When TlVBr<sub>6</sub> (F-43m) is calculated with rSCAN, the ΔH<sub>f</sub> is -0.93 eV atom⁻¹.
When La6GeTe3S2 (C2/m) (+2.4% uniaxial strain along [010]) is calculated with PET-OMat-S (machine-learned potential), the average volume per atom is 30.8 A^3/atom.
We ran LAK on TiCuB (Cmcm) (remark: doubtful: it includes the strain energy of another functional's geometry) and found that its ΔH<sub>f</sub> is -0.58 eV atom⁻¹.
We ran OFR2 on HfZr<sub>2</sub>Rh<sub>3</sub> (Immm) ((001) biaxial strain, ε = -1.5%) and found that its DOS within ~0.2 eV of E<sub>F</sub> is 0.390 states/eV per atom, its strain energy is 7.795 meV per atom and its average in-plane stress (tensile positive) is -4.770 GPa.
We ran HSE on Zn3InAlSe6 (R3) (-1.5% biaxial strain in the (0001) plane) and found that its calculated E<sub>g</sub> is 2.42 eV.
We ran BEEF-vdW on TaFeNi2 (I4/mmm) and found that its DOS within ~0.2 eV of E<sub>F</sub> is 0.752 states/eV per atom, its avg. Fermi velocity v<sub>F</sub> is 2.920 10⁵ m/s, its electron spin polarization in an energy window around E<sub>F</sub> is -56.63 %, its maximum spin magnetic moment on a single atom is 1.903 μ_B and its energy relative to the Amm2 phase is -1.40 meV per atom.
We ran r²SCAN on CdSn<sub>2</sub>As<sub>2</sub> (R-3m) and found that its average volume per atom is 24.7 A^3/atom.
When FrAgCu<sub>2</sub>S<sub>2</sub> (C2/c) (ordered variant in C2/c) is calculated with HSE (remark: doubtful: it includes the strain energy of another functional's geometry), the energy difference ΔE with respect to the C2/m arrangement having 67% dissimilar-atom pairs is 0.139 meV per atom.
When Hf<sub>2</sub>TiPd<sub>2</sub>Ni<sub>2</sub>Sb<sub>4</sub> (Pm) is calculated with r2SCAN-L (remark: doubtful: it includes the strain energy of another functional's geometry), the ΔH<sub>f</sub> is -0.52 eV atom⁻¹.
We ran GGA-PBEsol on CaOF (C2/m) and found that its ΔH<sub>f</sub> is -2.99 eV atom⁻¹.
When ordered SnS<sub>1.25</sub>Se<sub>0.5</sub>Te<sub>0.25</sub> (P3m1) is calculated with rev-vdW-DF2, the ΔH<sub>f</sub> is -0.39 eV atom⁻¹.
We ran optB86b-vdW on Nb<sub>2</sub>Pt (P4/nmm) and found that its DOS within ~0.2 eV of E<sub>F</sub> is 0.841 states/eV per atom.
We ran HSE on Ti<sub>2</sub>VRuN<sub>4</sub> (P-6m2) and found that its frequency of the lowest Γ-point optical mode (negative values denote imaginary frequencies) is -265.9 cm^-1.
We ran r2SCANh on Lu<sub>6</sub>UO<sub>12</sub> (R-3) and found that its calculated E<sub>g</sub> is 2.93 eV.
When C<sub>10</sub>H<sub>4</sub>F<sub>2</sub>O<sub>2</sub>S (Pnma) (under an applied pressure of 6 GPa) is calculated with HSE06+D3, the longest F bond length in the first coordination shell is 1.346 Å and the relative volume variation is -20.43 %.
When UAuCu<sub>4</sub> (F-43m) (uniaxial [001] strain of +2.4%) is calculated with DFT-LDA (remark: not the ground state), the net magnetic moment μ is 0.21 μ_B/atom.
When Mn2Pd3Ni (C2/m) is calculated with r²SCAN, the net magnetic moment μ is 1.64 μ_B/atom.
We ran r²SCAN on InGa<sub>5</sub>P<sub>3</sub>As<sub>3</sub> (Pmm2) and found that its harmonic mean of the directional hole effective masses is 0.173 m₀, its Voigt–Reuss–Hill shear modulus is 48.01 GPa, its Hill-averaged Young's modulus is 119.4 GPa, its Poisson's ratio ν<sub>H</sub> in the Hill approximation is 0.244 and its estimated Vickers hardness (empirical correlation) is 7.250 GPa.
When TaPbSe<sub>2</sub> (P6<sub>3</sub>/mmc) is calculated with r2SCAN+SOC, the ΔH<sub>f</sub> is -0.76 eV atom⁻¹.
When RbKHgSb (P6<sub>3</sub>mc) is calculated with PET-OMAD-S (machine-learned potential), the ΔH<sub>f</sub> is -0.32 eV atom⁻¹.
When C2HCl5 (Pnma) (at 2 GPa) is calculated with r2SCAN+D3(BJ), the electron effective mass is 2.13 m₀.
When Co<sub>2</sub>Sn<sub>3</sub> (P-3m1) is calculated with OFR2, the DOS within ~0.2 eV of E<sub>F</sub> is 0.482 states/eV per atom.
When PuIr<sub>3</sub>B<sub>2</sub> (P6/mmm) ((0001) biaxial strain, ε = +1.6%) is calculated with r²SCAN (remark: doubtful; without LO-TO splitting), the top zone-centre optical mode is 650 cm^-1.
When namansilite (NaMnSi<sub>2</sub>O<sub>6</sub>) (ferromagnetically ordered) is calculated with HSE, the calculated E<sub>g</sub> is 2.63 eV.
We ran evGW0@PBEsol on ordered Mg<sub>0.4</sub>Zn<sub>0.6</sub>Se (Imm2) and found that its calculated E<sub>g</sub> is 3.02 eV.
When KPuCO<sub>5</sub> (P6<sub>3</sub>/mmc) is calculated with MACE-MPA-0 (machine-learned potential), the ΔH<sub>f</sub> is -2.45 eV atom⁻¹.
When a 2D slab of WS<sub>2</sub> (-0.5% in-plane biaxial strain) is calculated with r²SCAN, the frequency of the lowest Γ-point optical mode (negative values denote imaginary frequencies) is 296.2 cm^-1.
We ran GGA-PBEsol on NaLi<sub>2</sub>MoF<sub>6</sub> (R-3) and found that its ΔH<sub>f</sub> is -2.62 eV atom⁻¹.
When Cr<sub>3</sub>NiP<sub>4</sub> (Cc) is calculated with PET-OMat-S (machine-learned potential), the Voigt–Reuss–Hill shear modulus is 100.7 GPa, the Hill-averaged Young's modulus is 245.7 GPa, the Γ-point frequency of the computational cell's topmost phonon branch is 428.4 cm^-1, the E − E(Pm ordering) is 25.28 meV per atom, the Poisson's ratio ν<sub>H</sub> in the Hill approximation is 0.220 and the isotropic aggregate V<sub>P</sub> is 7.020 km/s.
We ran r²SCAN on Rb2MnBr4 (Fmmm) and found that its longest Br bond length in the first coordination shell is 2.676 Å.
We ran GGA-PBEsol on a 2D slab of ordered W<sub>0.5</sub>Mo<sub>0.5</sub>S<sub>1.5</sub>Se<sub>0.5</sub> (uniaxially strained in-plane by +2%, normal to a shortest lattice vector) (remark: doubtful) and found that its ionization energy is 5.92 eV.
We ran PET-OMAD-S (machine-learned potential) on PdAlCl<sub>6</sub> (P-1) and found that its B<sub>0</sub> is 37 GPa.